DFT results

Q: What does r2SCAN meta-GGA give for a neutral vanadium monovacancy in V6IrAl (#200) (32 atoms per supercell)?
A: The avg. 1NN radial relaxation around the defect (+ outward, − inward) is -0.006 Å and the largest host-atom relaxation distance is 0.127 Å.

Q: What does r2SCAN meta-GGA give for a neutral gold monovacancy (site 1 of 3) in PtAu3 (#25) (32 atoms per supercell)?
A: The avg. 1NN radial relaxation around the defect (+ outward, − inward) is -0.056 Å and the largest host-atom relaxation distance is 0.139 Å.

Task: estimate the GGA-PBEsol result for a neutral manganese monovacancy in BaMg2MnSe4 (#11) (32 atoms per supercell).
Answer: avg. 1NN radial relaxation around the defect (+ outward, − inward) -0.029 Å and largest host-atom relaxation distance 0.197 Å

Q: What does r2SCAN meta-GGA give for a neutral Cr-on-Nb antisite in Nb2Cr3Si (R-3m) (24-atom cell)?
A: The avg. 1NN radial relaxation around the defect (+ outward, − inward) is -0.015 Å and the largest host-atom relaxation distance is 0.043 Å.

Q: What does r2SCAN+rVV10 give for a neutral tellurium monovacancy (site 4 of 4) in ordered MoS0.25Se0.75Te (#1) (24 atoms per supercell)?
A: The avg. 1NN radial relaxation around the defect (+ outward, − inward) is -0.085 Å and the largest host-atom relaxation distance is 0.168 Å.

Task: estimate the r2SCAN meta-GGA result for a neutral lanthanum monovacancy in ordered LaAg2In0.5Ga1.5 (#115) (30 atoms per supercell).
Answer: avg. 1NN radial relaxation around the defect (+ outward, − inward) -0.005 Å and largest host-atom relaxation distance 0.109 Å

Task: estimate the r2SCAN meta-GGA result for a neutral antimony-on-aluminum antisite defect in Ti10Al3Sb3 (#189) (32 atoms per supercell).
Answer: avg. 1NN radial relaxation around the defect (+ outward, − inward) 0.055 Å and largest host-atom relaxation distance 0.128 Å

Q: What does r2SCAN meta-GGA give for a neutral hafnium-on-aluminum antisite defect in HfPd5Al (#123) (56 atoms per supercell)?
A: The avg. 1NN radial relaxation around the defect (+ outward, − inward) is 0.073 Å and the largest host-atom relaxation distance is 0.077 Å.

Q: What does r2SCAN meta-GGA give for a neutral gallium-on-cobalt antisite defect in Sc3RuCo2Ga3 (#157) (27 atoms per supercell)?
A: The avg. 1NN radial relaxation around the defect (+ outward, − inward) is 0.097 Å and the largest host-atom relaxation distance is 0.146 Å.

Q: What does r2SCAN meta-GGA give for a neutral strontium monovacancy (next to 6 Te) in Sr4SbTe3 (#221) (32 atoms per supercell)?
A: The avg. 1NN radial relaxation around the defect (+ outward, − inward) is 0.059 Å and the largest host-atom relaxation distance is 0.059 Å.

Task: estimate the r2SCAN meta-GGA result for a neutral cobalt monovacancy (site 3 of 3) in Co5Ge (#65) (36 atoms per supercell).
Answer: avg. 1NN radial relaxation around the defect (+ outward, − inward) -0.025 Å and largest host-atom relaxation distance 0.103 Å

Q: What does r2SCAN meta-GGA give for a neutral tantalum monovacancy (next to 2 Mo, 2 Ta and 4 W) in Ta5W5Mo2 (#12) (36 atoms per supercell)?
A: The avg. 1NN radial relaxation around the defect (+ outward, − inward) is -0.074 Å and the largest host-atom relaxation distance is 0.108 Å.

Q: What does r2SCAN meta-GGA give for a neutral Ca vacancy in CaMgRh2Ge2 (C2/m) (24-atom cell)?
A: The avg. 1NN radial relaxation around the defect (+ outward, − inward) is -0.018 Å and the largest host-atom relaxation distance is 0.085 Å.

Q: What does r2SCAN meta-GGA give for a neutral Ge vacancy (4-fold site) in Sr2Zn4AlGe3 (P-4m2) (30-atom cell)?
A: The avg. 1NN radial relaxation around the defect (+ outward, − inward) is -0.031 Å and the largest host-atom relaxation distance is 0.084 Å.

Task: estimate the r2SCAN meta-GGA result for a neutral aluminum-on-silver antisite defect in TiAgAl2 (#119) (36 atoms per supercell).
Answer: avg. 1NN radial relaxation around the defect (+ outward, − inward) -0.012 Å and largest host-atom relaxation distance 0.047 Å

Task: estimate the r2SCAN meta-GGA result for a neutral Sc vacancy (site 2 of 3) in YSc3In2N6 (C2) (36-atom cell).
Answer: avg. 1NN radial relaxation around the defect (+ outward, − inward) 0.171 Å and largest host-atom relaxation distance 0.185 Å